Formula; Space group; System; Functional; Remark; Result
CaMnO2; Pmmn; 4 + 4 superlattice; rigid-ion Morse (force field); not the ground state; volume 12.3 Å³/atom
Hf₂CSe; #160; -; PBEsol; -; formation energy -1.24 eV/atom
Au₄Ni; #139; -; PBEsol+DMFT; -; "largest lasting moment of a d shell in the paramagnet 0.324 μB; largest instantaneous moment of a d shell 1.001 μB; mass enhancement of the quasiparticles 1.736"
Nb2V2CrMoAl2; Pm; 1 + 1 superlattice; PBEsol; -; formation energy -0.11 eV/atom